{"formula": "scheelite-type DyVO4", "xc": "r²SCAN", "5d orbital population per Dy atom (occupied states)": 1.1, "DOS-weighted average of E − E_VBM over occupied Dy 5d states [eV]": -3.07, "3d orbital population per V atom (occupied states)": 2.9, "DOS-weighted average of E − E_VBM over occupied V 3d states [eV]": -3.34, "2p orbital population per O atom (occupied states)": 4.8, "DOS-weighted average of E − E_VBM over occupied O 2p states [eV]": -2.25}
{"formula": "BaPt2Al9", "sg": "I41/amd, tetragonal", "xc": "r²SCAN", "5p orbital population per Ba atom (occupied states)": 5.9, "Ba 5p-band center vs. EF (occupied states) [eV]": -13.63, "5d orbital population per Pt atom (occupied states)": 9.0, "Pt 5d-band center vs. EF (occupied states) [eV]": -4.85, "3p orbital population per Al atom (occupied states)": 2.3, "Al 3p-band center vs. EF (occupied states) [eV]": -4.28}